Calculated properties

Within r2SCAN meta-GGA, the (010) surface of Cs3NaTe4 (Immm) (16.1 Å film) is found to have a surface energy per unit area of 0.32 J/m^2.

Within HSE06 hybrid DFT, the (110) surface of Fr2NaAsBr6 (Fm-3m) (15.6 Å film) is found to have a surface energy per unit area of 0.11 J/m^2.